- orthorhombic SnCs₂O₂ in P2₁2₁2₁: DFT-HSE06 calculated E_gap 2.86 eV
- KNaWBr6 in P-31c: r2SCAN+U+rVV10 calculated E_gap 1.32 eV